DFT results

monoclinic Tl2Cu2ZrS4 in C2/m, monoclinic
functional: r2SCAN
m*_DOS (electrons): 0.72 mₑ
effective density of states at the conduction band edge at room temperature: 1.5e+19 cm⁻³
energy separation to the next conduction band: 0.93 eV
effective mass of a hole (m*h): 1.1 mₑ
density-of-states mass md* for holes: 2.3 mₑ
valence band effective density of states Nv at room temperature: 8.7e+19 cm⁻³

triclinic SrBiVO5 in P-1, triclinic
functional: r2SCAN
effective hole mass along a direction 6 degrees from the crystallographic b axis: 1.1 mₑ
hole mass 9° off the a-axis: 4.4 mₑ
mh at 9° to the (001) plane normal: 6.3 mₑ